1. single Mn adatom on 3% biaxially tensile-strained Ti(0001): transition-state theory on PBEsol (remark: not checked against measurements; functionals disagree on its spin; the prefactor is assumed, and may be tenfold off) rate per path of exchange with a surface atom (25 °C) 5e+06 s⁻¹, rate per path of exchange with a surface atom (100 °C) 6.9e+07 s⁻¹, rate per path of exchange with a surface atom (250 °C) 1.4e+09 s⁻¹, rate per path of exchange with a surface atom (400 °C) 7.3e+09 s⁻¹
2. unsupported 5-cation-layer Hf0.5Zr0.5O2 (111) slab cleaved from the centrosymmetric orthorhombic Pbcn phase, indexed on a 4.9 × 5.7 × 5.2 Å cell, Hf and Zr in alternate planes, with 1 HF taken up on each face per 48 Å² cell: PBEsol on r2SCAN+rVV10 geometries (remark: not checked against measurements) energy of the crystal that it was cut from relative to the bulk monoclinic (P21/c) phase 146.2 meV per cation
3. titanium monosilicide (TiSi) (No. 62), iodine interstitial migration, at rest I takes a site of Si and pushes that atom out, in the fastest direction, along [100], under 1 bar of I2, as if the solution stayed dilute and no compound formed: r2SCAN+rVV10 + harmonic transition-state theory on rescaled r2SCAN geometries and vibrations (remark: not checked against measurements; the lowest interstitial has a host atom off its site, which may take a high barrier to reach; in the undisturbed crystal it would dissolve less, bind to vacancies much more strongly and perhaps move faster; the small cell strains the interstitial, raising its energy; the small cell strains the saddle, raising its energy; one saddle of the network is mostly a move of host atoms, with an assumed prefactor) log10 of the permeability in atoms/(m s) (100 °C) -120.5, log10 of the permeability in atoms/(m s) (400 °C) -59.0, log10 of the permeability in atoms/(m s) (800 °C) -30.5
4. CoSi2(111) surface reaction CoCl2* → CoCl* + Cl* (Si-terminated slab, 16.1 at./nm² of preadsorbed Si), 1.12 nm² cell: rev-vdW-DF2 Co-Cl distance in the transition state (breaking bond) 2.62 Å, magnitude of the transition state's imaginary frequency (rigid slab) 123 cm-1, net Bader charge on the adsorbate in the transition state -1.44 e, zero-point correction to the forward barrier -0.02 eV
5. ScI3 adsorbed on the mixed aluminum/scandium-terminated (111) face of Al3Sc already covered with 3.4 CH3CH(CH2)CH3 species per square nanometer, 1.16 nm² cell: rev-vdW-DF2 (remark: the layer rearranges into a higher form than its reference, and a lower one may exist) net Bader charge on the adsorbate -0.24 e, work function change on adsorption 0.77 eV, highest harmonic wavenumber of the adsorbate 274 cm-1
6. palladium silicide (Pd2Si) (No. 189), beryllium in an interstitial position: DFT (r2SCAN) Bader charge of Be 1.49 e, magnetic moment of Be 0 μB, relaxation volume 9.0 Å³, shortest Be-Pd distance 2.30 Å, shortest Be-Si distance 2.43 Å
7. elementary step *SiH2Cl2 → *SiHCl2 + *H on Si-terminated C54-TiSi2(111) in the presence of 3.7 preadsorbed N(CH3)2 per nm², 1.36 nm² cell: harmonic transition-state theory on rev-vdW-DF2 (remark: this method missed its lab check on clean surfaces' barriers; the layer rearranges into a higher form than its reference, and a lower one may exist; any barrier to entering the layer is left out) log10 of the reaction probability per collision from the gas (300 °C, if the layer doesn't block it) -4.1
8. breakdown of Rh(CH2CHCH2)2(CH2CHCH) already adsorbed on rhodium (100) into Rh(CH2CHCH2)2* and CH2CHCH*: RPBE//rev-vdW-DF2 (remark: a bond is so stretched that an adsorbate may be little more than its pieces; the path may not begin at the reactant's pose) activation barrier from the adsorbed reactant 0.16 eV
9. zinc selenide (ZnSe), substitutional niobium impurity at the zinc site: r2SCAN with HSE06 band edges (remark: less sure for a partly filled d or f shell; a charge may not be stable; an unsure finite-size correction; the host's gap may be too narrow) transition level above valence band (+3/+2) 0.14 eV, transition level below conduction band (+3/+2) 2.28 eV
10. HfO2:(Y,Mo) in the polar Pca2₁ phase, on 12.5% and 6.25% of cation sites respectively, stress-free, one quasi-random Hf26Y4Mo2O64 cell, uniform polarization reversal through the tetragonal structure: DFT-LDA (remark: not checked against measurements; probably an upper bound) switching barrier 38.4 meV per formula unit
11. initially clean ZrN(100) after adsorption of 19.1 S atoms per nm², 0.84 nm² cell: r2SCAN+rVV10 (remark: a rebuilt layer, which a real surface needn't reach; from a provisional projection; the slab may be too thin) mean ICOHP of the intact back bonds to Zr before the modification (surface N bonded to 1 S of the added atoms) -3.24 eV, mean ICOHP of the intact back bonds to Zr after the modification (surface N bonded to 1 S of the added atoms) -3.82 eV
12. Al vacancy near the interface of a Si3N4 layer on the polar faces of Al0.25Ga0.75N, 3.9 Å into the Al0.25Ga0.75N from interface 2, the N face, (000-1), of Al0.25Ga0.75N against Si3N4, at a site bonded to 4 N: hybrid DFT (HSE06) (remark: one site in one model; this method missed its lab check) effective correlation energy U (charge 0) 0.51 eV
13. diamond-cubic Ge (Fd-3m), Al on Ge's site next to interstitial F, at the measured lattice, charge -2, C3v symmetry, local vibrational mode: the highest of 2, mainly a stretch of Al-F: hybrid DFT (HSE06) harmonic wavenumber (64-site cell, one k-point) 523 cm-1
14. diamond cubic Si (Fd-3m), Zn on Si's site next to interstitial F, net spin 1 μB at charge 0 and 0 μB at charge -1: DFT (r2SCAN) (remark: the carrier changes its orbital on the way; from an extrapolated curve; such barriers missed their lab check, and real ones can be far lower) classical capture barrier from the configuration-coordinate curves (electron capture at charge 0) 0.24 eV, Marcus capture barrier (electron capture at charge 0) 0.34 eV, Marcus capture barrier (hole capture at charge -1) 0.04 eV
15. aluminum nitride (AlN), pair made of a substitutional calcium impurity at the aluminum site and an aluminum-site vacancy, net spin 1 μB at charge +1 and 0 μB at charge 0: HISS (remark: the same atoms are lower as another defect; such values missed their lab check) relaxation energy (charge +1, from the geometry of charge 0) 0.89 eV, Huang Rhys factor (charge +1, from the geometry of charge 0) 15, effective phonon energy (charge +1, along the +1/0 configuration coordinate) 52 meV, relaxation energy (charge 0, from the geometry of charge +1) 0.94 eV, Huang Rhys factor (charge 0, from the geometry of charge +1) 15, effective phonon energy (charge 0, along the +1/0 configuration coordinate) 54 meV
16. a-In-Ga-Zn-O (In:Ga:Zn = 2:3:1) containing an O_i defect, mean over sites: HSE06 (relaxed in HSE06) + transition-state theory with r2SCAN prefactors (remark: a learned potential made the glass; not checked against measurements; it may sooner change its charge at most sites; a lower hop is often missed) log10 of the lowest-barrier hop's rate per second (charge 0, the O-O bond passes to another pair of O, at 100 °C) -6.4, log10 of the lowest-barrier hop's rate per second (charge 0, the O-O bond passes to another pair of O, at 250 °C) -0.9, log10 of the lowest-barrier hop's rate per second (charge 0, the O-O bond passes to another pair of O, at 400 °C) 2.2
17. reaction Rh(CH2CHCH2)(CO)2* → Rh(CH2CHCH2)(CO)* + CO* on Si-terminated MnP-type RhSi(011) (axes b < a < c) precovered with 20.2 Rh per nm², 1.58 nm² cell: harmonic transition-state theory on optB88-vdW//rev-vdW-DF2 (remark: the same calculation in rev-vdW-DF2 missed its lab check on clean surfaces' barriers; the surface itself rearranges; may be too fast, as any rise to the separated fragments isn't counted) log10 of the reaction probability per collision from the gas (300 °C) 0.0
18. C2H5(a) → C2H4(a) + H(a) on HfN(100)-Hf/N: harmonic transition-state theory on r2SCAN+rVV10//rev-vdW-DF2 (remark: the same calculation in rev-vdW-DF2 missed its lab check on barriers) log10 of the forward rate constant in s⁻¹ (200 °C) 1.3, log10 of the forward rate constant in s⁻¹ (300 °C) 3.4, log10 of the forward rate constant in s⁻¹ (400 °C) 4.9, log10 of the backward rate constant in s⁻¹ (300 °C, per site at unit coverages) 3.0
19. gallium nitride (GaN), pair made of a substitutional boron impurity at the gallium site and a gallium-site vacancy, charge 0, C1 symmetry, local vibrational mode: the 6th highest of 6, mostly of atoms other than the defect's B, in a phonon gap: DFT (r2SCAN) (remark: its lab check passed, but had no case like this; the ground state's spin is unsure) isotope shift of the harmonic wavenumber (¹⁰B in place of ¹¹B at the defect's B) 1.4 cm-1, isotope shift of the harmonic wavenumber (¹⁵N in place of ¹⁴N at an N 1.59 Å from the defect's B) -6.5 cm-1
20. hydroxylated α-cristobalite SiO2(101) (single silanols, 4.9 OH/nm²), reaction O-Zr(C5H5)(NMe2)2* + NH3 → O-Zr(NH2)(NMe2)2* + CpH (co-reactant's ligand exchange; following O-H* + ZrCp(NMe2)3 → O-Zr(C5H5)(NMe2)2* + HNMe2; the grafted Zr is bonded to one O of the surface), 1.63 nm² cell: transition-state theory on HSE06-D3(BJ)//r2SCAN+rVV10 with a ωB97M-V cluster correction (remark: r2SCAN+rVV10 missed its lab check on barriers; a barrierless path may exist; a higher saddle may lie on the way) log10 of the rate constant of crossing the barrier in s⁻¹ (from the adsorbed state, 300 °C) -1.6, log10 of the rate constant of crossing the barrier in s⁻¹ (from the adsorbed state, 400 °C) 0.6
21. hydroxylated monoclinic ZrO2(001), with 7.5 bridging OH per nm², after adsorbing 7.5 HCl per nm², removal of one surface atom as ZrCl4(g), 1.07 nm² cell: rev-vdW-DF2//r2SCAN+rVV10 (remark: not checked against measurements; a rebuilt layer, which a real surface needn't reach; an upper bound) removal energy (at the easiest site found, with any ligands taken from the surface) 2.60 eV
22. interfacial diffusion of Sn at the Ru(0001)/TiN(111) coincidence interface with Ti-terminated TiN, matched at 16:13 surface cells, rotated by 13.9°, TiN strained by 0.3% and 0.3%: DFT (r2SCAN) (remark: this method missed its lab check; an idealized interface) energy of the substitutional Sn above the most stable state of Sn there 0.00 eV, energy of the pair of substitutional Sn and a vacancy on Ru sites above the most stable state of Sn there 1.35 eV
23. amorphous Ga-Zn oxide (Ga:Zn = 2:1), Ga atom (bonded to 4 O at 1.81 to 1.87 Å) (the highest in coupling of 4 such), defect-free, quenched sample 6: r2SCAN with semicore states (remark: such values missed their lab check; a learned potential made the glass) quadrupole coupling C_Q of ⁷¹Ga -14.6 MHz
24. indium phosphide (InP), phosphorus on the indium site, charge 0, C3v symmetry, local vibrational mode: the 5th highest of 6, mostly of atoms other than the defect's P, in a phonon gap: DFT (r2SCAN) (remark: its lab check passed, but had no case like this) harmonic wavenumber 266 cm-1